gaseous Co(acac)(C4H6), name: (acetylacetonato)(butadiene)cobalt / ωB97M-V//ωB97X-D3(BJ) (remark: not checked against measurements; spin-contaminated; a ground state's spin is unsure) / adiabatic IP 6.50 eV / adiabatic electron affinity 0.49 eV